- PbGe4C [P3m1]: PET-MAD-S 1.6 (machine-learned potential) bulk modulus B 36 GPa
- Mo2CSi [Pmm2]: PBEsol E_f -0.07 eV per atom
- monoclinic Ba₃Mg₂As₄ [C2/m]: PBEsol shear modulus (VRH average) 27.25 GPa, Young's modulus (Voigt–Reuss–Hill average) 67.54 GPa, Poisson's ratio (Hill) 0.239, longitudinal wave velocity of the polycrystalline aggregate 4.031 km s⁻¹, polycrystalline shear wave velocity 2.361 km s⁻¹, Debye temperature from elastic wave velocities 254.6 K
- tetragonal SrAg₂Te₂ [I4/mmm]: PET-OMAD-S (machine-learned potential) minimum optical phonon frequency ω_min at the Γ point (imaginary modes negative) 67.28 cm^-1